Computed values

compound	space group	case	theory	remark	result
amorphous In-Ga-Zn oxide (In:Ga:Zn = 1:3:6)	-	Zn atom (with a share of the trapped electrons; neighbours O at 1.99, 2.00 and 2.00 Å; nearest metal In at 2.59 Å; 4.65 Å from the defect) at interstitial H (charge -1; as a hydroxyl; nearest metals Zn at 2.4 Å, Zn at 2.7 Å, In at 2.7 Å, In at 2.7 Å and In at 2.8 Å)	r²SCAN	such values missed their lab check; a learned potential made the glass; metals trap two of the electrons, and in HSE06 such forms are almost never as stable as charge +1; includes a lasting rearrangement of the glass	⁶⁷Zn quadrupolar coupling constant C_Q 19.5 MHz; asymmetry parameter η of the electric field gradient tensor 0.47
amorphous In-Ga mixed oxide with a molar In-to-Ga ratio of 2:1	-	O atom (bonded to 2 In and 1 Ga; to 3 In and 1 Ga without the defect; 1.66 Å from the defect) at an O vacancy (charge +2; the missing O was bonded to 2 In and 1 Ga; nearest metals Ga at 1.8 Å, In at 2.5 Å, In at 2.6 Å, In at 2.9 Å and In at 3.4 Å)	r²SCAN	not checked against measurements; a learned potential made the glass; includes a lasting rearrangement of the glass; without the cell's charged background, about 0.2 eV higher per unit of positive charge; with the core hole its sign may differ	O 1s XPS binding energy shift (initial-state approximation) referenced to the mean of all O sites in the defect-free film 0.18 eV; initial-state chemical shift of the O 1s XPS binding energy from the same atom's defect-free value 0.32 eV
amorphous Al2O3 with 7.2 OH/nm²	-	reaction CoCp(CO)2 → Co(CO)2* + C5H5* (CoCp(CO)2 = dicarbonyl(cyclopentadienyl)cobalt), 1.11 nm² surface unit cell, gas-phase pressure of 10 Pa	transition-state theory on r2SCAN+rVV10	this method missed its lab check on sticking probabilities; a higher saddle may lie on the way; includes a surface proton's move; one patch of a glass that a learned potential made; other bonds change too; the product can fall back, so it assumes a further step that takes 1 s; the product is barely a minimum; the saddle covers only part of the step; the slab has a lower form; with estimated vibrations	log10(r_net / s⁻¹) per site at 150 °C, competing reactions neglected -29.0; log10(r_net / s⁻¹) per site at 250 °C, competing reactions neglected -26.2; log10(r_net / s⁻¹) per site at 350 °C, competing reactions neglected -24.2; log10(r_net / s⁻¹) per site at 450 °C, competing reactions neglected -22.8
I transfer to the surface (SiH3I* → SiH3* + I*) on the Si-terminated C54-TiSi2(111) slab with a preadsorbed Si adlayer of 15.4 atoms nm⁻²	-	in-plane cell area 1.36 nm²	r2SCAN+rVV10//rev-vdW-DF2	the same calculation in rev-vdW-DF2 missed its lab check on clean surfaces' barriers; the surface itself rearranges; the layer is metastable	activation barrier relative to the adsorbed reactant 0.39 eV; energy of the activated complex relative to the reactant in the gas phase -0.08 eV
bare Cu(111) surface	-	bis(cyclopentadienyl)ruthenium adsorbed on a full inhibitor layer of 3-hexyne (bound by hexyne → C6H9* + ½ H2; 2.7 per nm²), A = 1.48 nm² per cell	transition-state theory on r2SCAN+rVV10	not checked against measurements; with estimated vibrations	Arrhenius desorption activation energy of the intact molecule at 250 °C 0.49 eV; log10 A (s⁻¹), molecular desorption, 250 °C 16.3; log10 k_des (k_des in s⁻¹) for desorption of the intact molecule at 150 °C 10.4; log10 k_des (k_des in s⁻¹) for desorption of the intact molecule at 250 °C 11.6; log10 k_des (k_des in s⁻¹) for desorption of the intact molecule at 350 °C 12.3
borophosphosilicate glass with three B and two P to 14 Si (modelled as Si28B6P4O75)	-	reaction P-O + H2O → P-OH + H-O of one molecule with one P-O bond, at one 1.56 Å bond picked as typical, with the attacked P bonded to 4 O, and the leaving O to 1 P and 1 Si at an angle of 147° to the bond	r2SCAN+rVV10	this method missed its lab check on reaction energies; the glass is a bond-switching model	reaction energy relative to the gas-phase molecule and the pristine glass (negative = exothermic) -0.53 eV
gaseous Ni(OAc)2	-	name: bis(acetato)nickel	ωB97M-V//ωB97X-D3(BJ)	the singlet is spin-contaminated, so the true gap may differ much; a ground state's spin is unsure	ΔE(triplet → singlet) excluding zero-point energy 0.02 eV
amorphous SiO2 with 4.1 OH/nm²	-	inhibitor layer of (dimethylamino)dimethyl(octyl)silane (bound by SiMe2(nOct)(NMe2) + H* → SiC10H23* + C2H7N), A = 1.45 nm² per cell	optB88-vdW//r2SCAN+rVV10	r2SCAN+rVV10 missed its lab check on layers' densities and losses; one patch of a glass that a learned potential made; the slab has a lower form	maximum coverage before sites run out or added molecules gain over 0.6 eV less than the first 2.8 molecules per nm²
diamond cubic Si	Fd-3m	complex of interstitial O and interstitial O (O(i)–O(i)), charge 0, atom: O with 2 Si at 1.62 to 1.64 Å, part of the defect	r2SCAN ΔSCF	such values missed their lab check; one k-point can split like atoms by about 0.3 eV	O 1s binding energy minus that of interstitial oxygen in charge state 0 0.23 eV; initial-state term of ΔEB(O 1s) (reference: interstitial O, defect charge 0) 0.28 eV; O 1s XPS shift due to final-state effects (referenced to interstitial oxygen in the 0 charge state) -0.05 eV
gaseous carbon tetrafluoride (CF4)	-	F atom (bonded to C; one of 4 alike), free gas-phase molecule	r2SCAN+rVV10	-	F–C bond length 1.32 angstrom
amorphous TiO2	-	one Ne atom, at one cell's lowest site, centred 2.39 Å from the nearest atom of the undisturbed glass, closest contact Ne to O 2.51 Å	r2SCAN on r2SCAN+rVV10 geometries	not checked against measurements; a learned potential made the glass	solution energy (relative to the free gas, negative if bound) 0.31 eV
gas-phase reaction HfCl3(OiPr) → HfHCl3 + Me2CO	-	-	transition-state theory on r2SCAN-D4//ωB97M-V	not checked against measurements; the saddle lies below the separated products	log10 of the HPL rate constant k∞ in s⁻¹ at 200 °C -10.1; log10 of the HPL rate constant k∞ in s⁻¹ at 300 °C -5.1; log10 of the HPL rate constant k∞ in s⁻¹ at 400 °C -2.0
cleavage of the TiF(OH)–F bond in gas-phase TiF2(OH)	-	-	B2GP-PLYP-D3(BJ)//ωB97X-D3(BJ)	not checked against measurements	BDE(0 K) 6.32 eV
tetragonal SnO2 (P42/mnm) with 4.17% of the Sn atoms replaced by Pb (1.1×10²¹ cm⁻³)	-	periodic neutral impurities, r2SCAN lattice of the undoped host, spin-orbit coupling neglected	TASK on r2SCAN geometries	the same calculation in HSE06 missed its lab check	calculated Eg(doped) − Eg(undoped), taken between host-like band edges -0.186 eV
the reaction CNC(CH3)NCO* → CH3C(N)NC* + CO* on Ir(111)	-	-	rev-vdW-DF2	this method missed its lab check	activation barrier relative to the adsorbed reactant 0.69 eV
amorphous HfO2 with 6.7 OH groups/nm²	-	C atom (bonded to 3 F and C) of intact adsorbed CF3COOH, at a coverage of 0.84/nm²	r2SCAN ΔSCF on r2SCAN+rVV10 geometries	its lab check passed, but had no case like this; one small patch, and a learned potential made the glass; at best metastable, as a reacted form is lower; a bond of the surface opens	EB(C 1s) (adsorbate-free surface E_vac = 0, calibrated to one experimental line) 296.63 eV